{"compound": "amorphous HfO2 with 6.7 OH/nm²", "system": "inhibitor layer of butyl(dimethylamino)dimethylsilane (bound by SiMe2(nBu)(NMe2) + H* → SiC6H15* + C2H7N), cell footprint 1.19 nm²", "method": "rev-vdW-DF2//r²SCAN+rVV10", "remark": "r2SCAN+rVV10 missed its lab check on layers' densities and losses; one patch of a glass that a learned potential made", "incremental reaction energy per molecule from 0 to 0.8 molecules per nm² [eV]": -1.23, "incremental reaction energy per molecule from 0.8 to 1.7 molecules per nm² [eV]": -0.99, "incremental reaction energy per molecule from 1.7 to 2.5 molecules per nm² [eV]": -0.82, "incremental reaction energy per molecule from 2.5 to 3.3 molecules per nm² [eV]": -0.33}
{"compound": "two-atom system of uncharged Fe and Ni in free space", "system": "lowest state identified, atoms colliding head-on, vs. initial relative kinetic energy", "method": "scalar-relativistic PBE0", "remark": "not checked against measurements", "distance of closest approach at 1 eV [Å]": 1.654, "distance of closest approach at 3 eV [Å]": 1.546, "distance of closest approach at 10 eV [Å]": 1.366, "distance of closest approach at 30 eV [Å]": 1.156, "distance of closest approach at 100 eV [Å]": 0.922, "distance of closest approach at 300 eV [Å]": 0.715}